formula	symmetry	functional	result
BaPuO3	Pm-3m	r2SCAN shifted to the HSE06 gap	direct optical absorption onset E_onset at 10 μm⁻¹ 4.36 eV; α at 589 nm (direct transitions only) 0.00 per μm; theoretical maximum power conversion efficiency of a 0.5 μm thick solar cell from direct absorption 0.0 %
aluminate sodalite Cd4Al6O12Te	-	r2SCAN shifted to the HSE06 gap	direct optical absorption onset E_onset at 10 μm⁻¹ 4.54 eV; α at 589 nm (direct transitions only) 0.00 per μm; theoretical maximum power conversion efficiency of a 0.5 μm thick solar cell from direct absorption 0.1 %
aluminogermanate sodalite Li4Al3Ge3O12Cl	-	r2SCAN shifted to the HSE06 gap	direct optical absorption onset E_onset at 10 μm⁻¹ 6.91 eV; α at 589 nm (direct transitions only) 0.00 per μm; theoretical maximum power conversion efficiency of a 0.5 μm thick solar cell from direct absorption 0.0 %
K6O(SO4)2	Fm-3m	r2SCAN shifted to the HSE06 gap	direct optical absorption onset E_onset at 10 μm⁻¹ 4.54 eV; α at 589 nm (direct transitions only) 0.00 per μm; theoretical maximum power conversion efficiency of a 0.5 μm thick solar cell from direct absorption 0.2 %
Na2Tl2Se3	C2/m	r2SCAN+rVV10 shifted to the HSE06 gap	direct optical absorption onset E_onset at 10 μm⁻¹ 1.27 eV; theoretical maximum power conversion efficiency of a 0.5 μm thick solar cell from direct absorption 21.3 %
Cs2Cu2F7	C2/m	r2SCAN shifted to the HSE06 gap	direct optical absorption onset E_onset at 10 μm⁻¹ 1.14 eV; theoretical maximum power conversion efficiency of a 0.5 μm thick solar cell from direct absorption 31.0 %
Fr2KCrF6	Fm-3m	r2SCAN+U shifted to the HSE06 gap	direct optical absorption onset E_onset at 10 μm⁻¹ 8.46 eV; α at 589 nm (direct transitions only) 0.00 per μm; theoretical maximum power conversion efficiency of a 0.5 μm thick solar cell from direct absorption 0.0 %
Pt2Sc2O7	Fd-3m	r2SCAN shifted to the HSE06 gap	direct optical absorption onset E_onset at 10 μm⁻¹ 4.70 eV; α at 589 nm (direct transitions only) 0.00 per μm; theoretical maximum power conversion efficiency of a 0.5 μm thick solar cell from direct absorption 0.0 %